Compound & System & Functional & Remark & Most-stable-site segregation energy, bulk NiAl same-site reference, negative when bound [eV] \\
\hline
CsCl-type NiAl Σ3 (111)[11̄0] symmetric tilt boundary with interstitial C & areal solute density 1.76 atoms/nm² & DFT (r2SCAN) & not checked against measurements & -1.32 \\